First-principles data

Compound	System	Method	Ge–Si_LG distance (LG: leaving group) [Å]
the second intermediate in the aqueous cleavage of the Ge-Si bond of GeH2(OH)-SiH3 (a cluster model of SiGe) by OH⁻ with N(CH3)4⁺	3 further explicit waters, etchant at 1 mol/L, its parts already together, associative path; at this point: with the bond broken and a new group on the center	B3LYP-D4/C-PCM	4.185